First-principles data

SiGe₃N₄O₂ in P1 by SCAN (remark: doubtful: it includes the strain energy of another functional's geometry) → Ge₂N₂O–Si₂N₂O mixing energy (Cmc21 endmembers as reference) 1.501 meV atom⁻¹
SiGeN₂O in Cc by SevenNet-0+D3(BJ) (machine-learned potential) → Ge₂N₂O–Si₂N₂O mixing energy (Cmc21 endmembers as reference) 0.919 meV atom⁻¹
Si3GeN4O2 in P1 by DFT-PBEsol → Ge₂N₂O–Si₂N₂O mixing energy (Cmc21 endmembers as reference) 1.695 meV atom⁻¹